2H epsilon-gallium selenide, 300 K
functional: r2SCAN+rVV10
κL ∥ a (within one 100 nm grain): 12 W/(m·K)
intragranular κ_lat along the b axis (grain size 100 nm): 12 W/(m·K)
lattice thermal conductivity along the c axis within a single 100 nm grain: 0.73 W/(m·K)

Sr4ZrN4 in P-1, at 600 K
functional: r2SCAN
κL ∥ a (within one 100 nm grain): 1.4 W/(m·K)
intragranular κ_lat along the b axis (grain size 100 nm): 1.4 W/(m·K)
lattice thermal conductivity along the c axis within a single 100 nm grain: 1.4 W/(m·K)

Cs2SnS3 in No. 12, 300 K
functional: r2SCAN+rVV10
κL ∥ a (within one 100 nm grain): 0.37 W/(m·K)
intragranular κ_lat along the b axis (grain size 100 nm): 0.56 W/(m·K)
lattice thermal conductivity along the c axis within a single 100 nm grain: 0.36 W/(m·K)

GdMoN3 in No. 15, 600 K
functional: r2SCAN
κL ∥ a (within one 100 nm grain): 1.9 W/(m·K)
intragranular κ_lat along the b axis (grain size 100 nm): 1.6 W/(m·K)
lattice thermal conductivity along the c axis within a single 100 nm grain: 2.9 W/(m·K)

Ce4N2Se3 in No. 15, 300 K
functional: r2SCAN
κL ∥ a (within one 100 nm grain): 1.5 W/(m·K)
intragranular κ_lat along the b axis (grain size 100 nm): 1.8 W/(m·K)
lattice thermal conductivity along the c axis within a single 100 nm grain: 1.6 W/(m·K)

KV5Se8 in No. 8, 600 K
functional: r2SCAN
κL ∥ a (within one 100 nm grain): 0.63 W/(m·K)
intragranular κ_lat along the b axis (grain size 100 nm): 1.3 W/(m·K)
lattice thermal conductivity along the c axis within a single 100 nm grain: 0.55 W/(m·K)

AlSiS in No. 166, 300 K
functional: r2SCAN+rVV10
κL ∥ a (within one 100 nm grain): 22 W/(m·K)
intragranular κ_lat along the b axis (grain size 100 nm): 22 W/(m·K)
lattice thermal conductivity along the c axis within a single 100 nm grain: 1.3 W/(m·K)

silver bismuth tungstate in No. 82, 300 K
functional: r2SCAN
κL ∥ a (within one 100 nm grain): 1.1 W/(m·K)
intragranular κ_lat along the b axis (grain size 100 nm): 1.1 W/(m·K)
lattice thermal conductivity along the c axis within a single 100 nm grain: 0.98 W/(m·K)

Mn2GaCr3S8 in No. 166, 300 K
functional: r2SCAN
κL ∥ a (within one 100 nm grain): 5.1 W/(m·K)
intragranular κ_lat along the b axis (grain size 100 nm): 5.1 W/(m·K)
lattice thermal conductivity along the c axis within a single 100 nm grain: 4.8 W/(m·K)

La3MnGa5O14 in No. 150, 300 K
functional: r2SCAN+U
κL ∥ a (within one 100 nm grain): 1.2 W/(m·K)
intragranular κ_lat along the b axis (grain size 100 nm): 1.2 W/(m·K)
lattice thermal conductivity along the c axis within a single 100 nm grain: 1.9 W/(m·K)

NiAs-type barium oxide in No. 194, 300 K
functional: r2SCAN
κL ∥ a (within one 100 nm grain): 3.5 W/(m·K)
intragranular κ_lat along the b axis (grain size 100 nm): 3.5 W/(m·K)
lattice thermal conductivity along the c axis within a single 100 nm grain: 4.1 W/(m·K)

Mg3CoO4 in No. 65, 600 K
functional: r2SCAN+U
κL ∥ a (within one 100 nm grain): 8.5 W/(m·K)
intragranular κ_lat along the b axis (grain size 100 nm): 7.5 W/(m·K)
lattice thermal conductivity along the c axis within a single 100 nm grain: 9.4 W/(m·K)

BaLaZnNbO6 in No. 1, 300 K
functional: r2SCAN
κL ∥ a (within one 100 nm grain): 1.7 W/(m·K)
intragranular κ_lat along the b axis (grain size 100 nm): 1.6 W/(m·K)
lattice thermal conductivity along the c axis within a single 100 nm grain: 1.6 W/(m·K)

BaGe2F6 in No. 15, 300 K
functional: r2SCAN
κL ∥ a (within one 100 nm grain): 0.70 W/(m·K)
intragranular κ_lat along the b axis (grain size 100 nm): 0.60 W/(m·K)
lattice thermal conductivity along the c axis within a single 100 nm grain: 0.66 W/(m·K)

Sr3Al2As4 in No. 15, 300 K
functional: r2SCAN+rVV10
κL ∥ a (within one 100 nm grain): 1.4 W/(m·K)
intragranular κ_lat along the b axis (grain size 100 nm): 1.6 W/(m·K)
lattice thermal conductivity along the c axis within a single 100 nm grain: 1.3 W/(m·K)

AlRuO4 in P21/c, at 300 K
functional: r2SCAN
κL ∥ a (within one 100 nm grain): 13 W/(m·K)
intragranular κ_lat along the b axis (grain size 100 nm): 13 W/(m·K)
lattice thermal conductivity along the c axis within a single 100 nm grain: 16 W/(m·K)

Ba3Sb2O in Pbam, at 300 K
functional: r2SCAN+rVV10
κL ∥ a (within one 100 nm grain): 0.87 W/(m·K)
intragranular κ_lat along the b axis (grain size 100 nm): 0.69 W/(m·K)
lattice thermal conductivity along the c axis within a single 100 nm grain: 1.2 W/(m·K)

SrGeIrO6 in No. 163, 600 K
functional: r2SCAN
κL ∥ a (within one 100 nm grain): 3.3 W/(m·K)
intragranular κ_lat along the b axis (grain size 100 nm): 3.3 W/(m·K)
lattice thermal conductivity along the c axis within a single 100 nm grain: 1.5 W/(m·K)

Sr4CoTaO8 in No. 65, 300 K
functional: r2SCAN+U
κL ∥ a (within one 100 nm grain): 4.8 W/(m·K)
intragranular κ_lat along the b axis (grain size 100 nm): 3.5 W/(m·K)
lattice thermal conductivity along the c axis within a single 100 nm grain: 4.6 W/(m·K)

ZnGaPS in No. 160, 300 K
functional: r2SCAN
κL ∥ a (within one 100 nm grain): 10 W/(m·K)
intragranular κ_lat along the b axis (grain size 100 nm): 10 W/(m·K)
lattice thermal conductivity along the c axis within a single 100 nm grain: 8.3 W/(m·K)

nickel tantalate in No. 150, 300 K
functional: r2SCAN+U
κL ∥ a (within one 100 nm grain): 3.4 W/(m·K)
intragranular κ_lat along the b axis (grain size 100 nm): 3.4 W/(m·K)
lattice thermal conductivity along the c axis within a single 100 nm grain: 5.7 W/(m·K)

CoSn(BO3)2 in No. 148, 600 K
functional: r2SCAN+U
κL ∥ a (within one 100 nm grain): 5.9 W/(m·K)
intragranular κ_lat along the b axis (grain size 100 nm): 5.9 W/(m·K)
lattice thermal conductivity along the c axis within a single 100 nm grain: 4.0 W/(m·K)

CuAuSe2S2 in No. 11, 600 K
functional: r2SCAN
κL ∥ a (within one 100 nm grain): 0.78 W/(m·K)
intragranular κ_lat along the b axis (grain size 100 nm): 2.0 W/(m·K)
lattice thermal conductivity along the c axis within a single 100 nm grain: 2.1 W/(m·K)

barium magnesium disilicate in No. 15, 600 K
functional: r2SCAN
κL ∥ a (within one 100 nm grain): 2.2 W/(m·K)
intragranular κ_lat along the b axis (grain size 100 nm): 1.1 W/(m·K)
lattice thermal conductivity along the c axis within a single 100 nm grain: 2.4 W/(m·K)